Simulation summary

Q: What does r2SCAN give for an O atom (of a hydroxyl; neighbours Zn at 2.04 Å (which has 4 O), In at 2.10 Å (4 O); H at 0.992 Å; 0.99 Å from the defect) at interstitial H (charge -1; as a hydroxyl; nearest metals Zn at 2.6 Å, Ga at 2.7 Å, In at 2.7 Å, Zn at 2.8 Å and Ga at 2.8 Å) in InGaZnO4 in the amorphous phase (remark: such values missed their lab check; a learned potential made the glass; metals trap two of the electrons, and in HSE06 such forms are almost never as stable as charge +1)?
A: The ¹⁷O NMR quadrupolar coupling parameter C_Q is 6.43 MHz and the electric-field-gradient (EFG) asymmetry η is 0.57.

Q: What does LAK on r2SCAN geometries give for an O atom (bonded to 2 In, 1 Ga and 1 Zn at 1.86 to 2.26 Å) in amorphous In-Ga-Zn oxide (In:Ga:Zn = 1:1:2) (defect-free, quenched sample 6) (remark: such values missed their lab check; a learned potential made the glass)?
A: The ¹⁷O NMR quadrupolar coupling parameter C_Q is -2.29 MHz.

Q: What does LAK on r2SCAN geometries give for an O atom (bonded to 4 Zn; 3.47 Å from the defect) at an O vacancy (charge 0; the missing O was bonded to 4 Zn; nearest metals Zn at 1.7 Å, Zn at 1.9 Å, Zn at 1.9 Å, Zn at 3.0 Å and In at 3.4 Å) in amorphous oxide with a metal composition of In:Ga:Zn = 1:1:4 (remark: such values missed their lab check; a learned potential made the glass; the sign means little, as η is near 1)?
A: The ¹⁷O NMR quadrupolar coupling parameter C_Q is -2.21 MHz.